compound & space group & system & functional & remark & surface energy per unit area [J m⁻²] & experiment \\
\hline
EuPdGe3(1 0 0) & I4mm & 4.4 Å thin film & PBEsol & - & 0.9 & - \\
Ag8As(1 0 0) & I4/mmm & 17.3 Å thin film & LDA & doubtful: it includes the strain energy of another functional's geometry & 1.4 & - \\
AuCu4(1 1 0) & I4/mmm & 3.8 Å thin film & HSE06 & doubtful: it includes the strain energy of another functional's geometry & 1.2 & Cu0.8Au0.2 (alloy): mean surface energy = 1.16 J/m² (1123 K) \\
MgMnBi2S4Br2(1 0 0) & C2/m & 12.5 Å thin film & HSE06 & not the ground state & 0.3 & - \\
ordered In0.8Al0.2As(1 0 0) & I-4 & 4.7 Å thin film & r²SCAN+rVV10 & - & 1.1 & - \\
KBH4(1 0 0) & P42/nmc & 11.6 Å thin film & HISS & doubtful: it includes the strain energy of another functional's geometry & 0.2 & - \\
LaAuCu2(11-20) & R3m & 6.4 Å thin film & PBEsol & - & 1.2 & - \\
W7Cr6 & R-3m & (10-11) surface, 4.1 Å film & HSE06 & doubtful: it includes the strain energy of another functional's geometry & 2.6 & - \\